According to DFT-HSE06, Ba3P2O2Se6 (space group P-3m1, no. 164) has an E_f of -1.67 eV per atom.
At the DFT-PBEsol level, Sr2CaCu3O6 (space group C2/m, no. 12) shows an E_f of -1.80 eV per atom.
At the DFT-PBEsol level, PrAsTe (space group Pnma, no. 62) shows an E_f of -1.19 eV per atom.
According to rev-vdW-DF2, CaLa2Zn (space group P4mm, no. 99) (remark: doubtful: it includes the strain energy of another functional's geometry) has an E_f of -0.14 eV per atom.
At the rev-vdW-DF2 level, BaSrBi4O8 (space group Cm, no. 8) shows an E_f of -1.87 eV per atom.
At the DFT-PBEsol level, SnHg3S4 (space group P-43m, no. 215) shows an E_f of -0.17 eV per atom.
According to vdW-DF-cx, Mg6InBi5 (space group P-1, no. 2) (remark: doubtful: it includes the strain energy of another functional's geometry) has an E_f of -0.13 eV per atom.
According to PET-MAD-S 1.6+D3(BJ) (machine-learned potential), MgAg2SiS4 (space group I-42m, no. 121) has an E_f of -0.82 eV per atom.
According to MACE-MPA-0 (machine-learned potential), CaNiCN (space group P4/nmm, no. 129) has an E_f of -0.56 eV per atom.
According to DFT-HSE06, TiSb3P (space group Pm, no. 6) has an E_f of -0.09 eV per atom.
At the DFT-r2SCAN level, Ba3AgAu3In2 (space group Cm, no. 8) shows an E_f of -0.64 eV per atom.
At the DFT-HSE06 level, CaNi2Ga2 (space group I4/mmm, no. 139) (remark: doubtful: it includes the strain energy of another functional's geometry) shows an E_f of -0.37 eV per atom.
At the DFT-PBEsol level, InGa3N2Sb2 (space group C2, no. 5) shows an E_f of -0.03 eV per atom.
At the DFT-PBEsol level, Na3ScF6 (space group P21/c) shows an E_f of -3.26 eV per atom.
According to PET-OMat-S (machine-learned potential), TiSnS3Se (space group Imm2, no. 44) has an E_f of -0.76 eV per atom.
At the DFT-PBEsol level, Ru2Cu7Al3 (space group P3m1, no. 156) shows an E_f of -0.14 eV per atom.
According to SOGGA, CaPb (space group P4/mmm) (remark: doubtful: it includes the strain energy of another functional's geometry) has an E_f of -0.54 eV per atom. Experimentally, it has a formation enthalpy of -119.66 kJ/mol (298 K).
At the r2SCAN-L level, W2S3Te (space group Cm, no. 8) (remark: doubtful: it includes the strain energy of another functional's geometry) shows an E_f of -0.67 eV per atom.
According to DFT-r2SCAN, RhAu8 (space group I4/mmm) has an E_f of 0.05 eV per atom.
According to PET-OMat-S (machine-learned potential), CoNi2RuCu3 (space group Imm2, no. 44) has an E_f of 0.17 eV per atom.
At the DFT-PBEsol level, Sr3PtGa3Ge2 (space group P-62m, no. 189) shows an E_f of -0.61 eV per atom.
At the r2SCAN-L level, SnPb6GeSe8 (space group Cm) (remark: doubtful: it includes the strain energy of another functional's geometry) shows an E_f of -0.41 eV per atom.
At the optPBE-vdW level, Cu4Zn2Sn2SeS3Te4 (space group Cm, no. 8) (remark: doubtful: it includes the strain energy of another functional's geometry) shows an E_f of -0.32 eV per atom.
According to DFT (LDA), Ag2PbBr4 (space group C2/m, no. 12) (remark: doubtful: it includes the strain energy of another functional's geometry) has an E_f of -0.75 eV per atom.
At the MACE-MPA-0 (machine-learned potential) level, MgCdZnSe3 (space group P63mc, no. 186) shows an E_f of -0.86 eV per atom.
At the PET-OMat-S (machine-learned potential) level, Cs2UBr6 (space group Fm-3m, no. 225) shows an E_f of -1.79 eV per atom.
At the DFT-r2SCAN level, Sc4SbBi3 (space group P2/c) shows an E_f of -0.93 eV per atom.
At the AM05 level, Sr4Sb2O (space group I4mm) (remark: doubtful: it includes the strain energy of another functional's geometry) shows an E_f of -1.68 eV per atom.
According to DFT-HSE06, Ni2AuSn (space group I4/mmm, no. 139) (remark: doubtful: it includes the strain energy of another functional's geometry) has an E_f of -0.11 eV per atom.
According to TM, TiRhCuSn (space group F-43m, no. 216) (remark: doubtful: it includes the strain energy of another functional's geometry) has an E_f of -0.54 eV per atom.
According to DFT-PBEsol, Rh5Sn (space group C2/m, no. 12) has an E_f of -0.14 eV per atom.
At the DFT-r2SCAN level, a 2D sheet of PdNb2S6 (space group C2/m, no. 12) (1 layer) (remark: doubtful: it includes the strain energy of another functional's geometry) shows an E_f of -0.92 eV per atom.